| formula | case | theory | remark | binding energy (positive if bound) relative to 2 separate atoms of interstitial H 5.1 Å into the GaN (Fermi level at the VBM of GaN) [eV] | binding energy (positive if bound) relative to 2 separate atoms of interstitial H 5.1 Å into the GaN (Fermi level at mid-gap of GaN) [eV] |
|---|---|---|---|---|---|
| complex of one nitrogen vacancy and 2 hydrogen atoms near the interface of Al$_2$O$_3$ on GaN(0001) | 1.5 Å into the GaN from interface 1, the Ga face, (0001), of GaN against Al2O3 | DFT-HSE06 | one site in one model; the defect moves or rebonds away from this site; includes a wider rearrangement of the stack; the passivant doesn't stay bonded at the defect; its depth differs with its charge; not checked against measurements | 0.49 | 0.90 |